Calculated properties

crystal  case  method  remark  initial-state gallium 1s core-electron binding energy minus its mean value in the film without defects [eV]  initial-state chemical shift of the Ga 1s XPS binding energy from the same atom's defect-free value [eV]
amorphous InGaZnO4 (cooled at 270 K/ps)  Ga atom (bonded to 5 O; 3.85 Å from the defect) at an O vacancy holding one H (charge +1; as H on metal; the missing O was bonded to 2 In and 2 Ga; nearest metals Ga at 1.9 Å, In at 2.2 Å, Ga at 2.6 Å, In at 2.8 Å and In at 3.5 Å)  r²SCAN  not checked against measurements; a learned potential made the glass; without the cell's charged background, about 0.2 eV higher per unit of positive charge; with the core hole its sign may differ  0.07  0.14